rhombohedral TaSe2 (space group R-3m, no. 166) / OFR2 / density of states within about 0.2 eV of the Fermi level: 0.560 states/eV per atom / mean Fermi velocity: 4.769 10⁵ m/s
LaZn2GeC (space group Cmcm), -0.8% biaxial strain in the (001) plane / WC / density of states within about 0.2 eV of the Fermi level: 0.420 states/eV per atom